{"formula": "monoclinic (P21/c) HfO2", "case": "clamped to the polar phase's (101) plane at -1% biaxial strain, in its own lowest orientation", "xc": "LDA", "remark": "not checked against measurements; the monoclinic phase is strongly distorted", "energy referenced to the polar Pca21 film [meV per formula unit]": 73.3}